DFT results

| formula | space group | functional | result |
|---|---|---|---|
| InGaSb2 | P2/m | DFT-PBEsol | lowest zone-center optical phonon frequency (negative if imaginary) 29.99 1/cm |
| orthorhombic BaSn₂ | Imma, orthorhombic | hybrid DFT (HSE06) | average DOS within approximately ±0.2 eV of the Fermi level 0.374 states/eV per atom |